GdAlTiO5 (P-1) / r2SCAN+U / compression modulus 166 GPa